Calculated properties

1. the reaction Ir(MeCp)(cod)* + O* → Ir(cod)* + cyclo[C(CH3)(O)CHCHCHCH]* on Ir(111), cod: 1,5-cyclooctadiene: harmonic transition-state theory on RPBE//rev-vdW-DF2 (remark: the path may rise further; only an estimate, as no saddle converged) log10 of the forward rate constant in s⁻¹ at 200 °C, per site at unit coverages -2.4, log10 of the forward rate constant in s⁻¹ at 300 °C, per site at unit coverages 0.1, log10 of the forward rate constant in s⁻¹ at 400 °C, per site at unit coverages 1.8, log10 of the reverse reaction rate per site in s⁻¹ at unit coverages and 300 °C -13.6
2. the Al vacancy on Al/Lu-terminated L12 Al3Lu(100), ideal cut, lowest-energy termination: r²SCAN + transition-state theory with r²SCAN vibrations (remark: this method missed its lab check on pure metals' adatoms; uses lower magnetic states in which it wasn't relaxed) log10 of the defect diffusion coefficient in cm²/s at 300 °C -24.2, log10 of the surface-layer thickness–diffusivity product for mass transport (δD, cm^3 s^-1), 100 °C, at exact stoichiometry -61.1, log10 of the surface-layer thickness–diffusivity product for mass transport (δD, cm^3 s^-1), 300 °C, at exact stoichiometry -42.5, log10 of the surface-layer thickness–diffusivity product for mass transport (δD, cm^3 s^-1), 400 °C, at exact stoichiometry -37.4
3. AlF2I* → AlFI* + F* on Al/Rh-terminated RhAl(110): harmonic transition-state theory on RPBE//rev-vdW-DF2 log10 of the reaction probability per gas-surface collision at 300 °C 0.0
4. periodic bulk crystal of AlF3 (R-3c), etch reaction AlF3(s) + Hhfac(g) → AlF2(hfac)(g) + HF(g): r²SCAN+rVV10 ΔE_rxn per atom removed (overall reaction) 2.48 eV
5. 4H-silicon carbide (P63mc), Ag_{Si} center, at the h site of Si, total magnetic moment 3 μ_B for q = 0 and 2 μ_B for q = -1: DD-r²SCAN (remark: the spin is unsure; such values missed their lab check) spectral width of the emission at T = 0 K (e⁻ capture, initial q = 0) 0.34 eV, PL FWHM (0 K, hole capture, initial charge -1) 0.33 eV
6. β-Si3N4(0001) with 6.0 Si-H and 6.0 NH per nm², band of the antisymmetric Si-N stretch of NH bonded to two Si (mixed with the bend of SiH bonded to three N; bend of NH bonded to two Si; 9 modes per cell), in-plane cell area of 1.5 nm²: GGA-PBEsol (remark: such values missed their lab check in r2SCAN+rVV10) mean harmonic wavenumber weighted by IR intensity 901 cm⁻¹
7. elementary step CCHCCHC* + * → CHCCHC* + C* on Rh(111): harmonic transition-state theory on r²SCAN+rVV10//rev-vdW-DF2 (remark: the same calculation in rev-vdW-DF2 missed its lab check on barriers; the slab's lower magnetic state isn't used) decadic logarithm of the forward rate coefficient in s⁻¹ at 200 °C 1.1, decadic logarithm of the forward rate coefficient in s⁻¹ at 300 °C 3.2, decadic logarithm of the forward rate coefficient in s⁻¹ at 400 °C 4.7, log10 of the reverse reaction rate per site in s⁻¹ at unit coverages and 300 °C 0.9
8. the gas-phase protolysis NbBr5 + N2H4 → Nb(NH2NH)Br4 + HBr: PBE0-D3(BJ)//ωB97X-D3(BJ) (remark: the same calculation in ωB97M-V missed its lab check on activation energies) enthalpy of the singlet transition state for step 2 of 2 relative to the separated reactants at 298 K -56.2 kJ mol⁻¹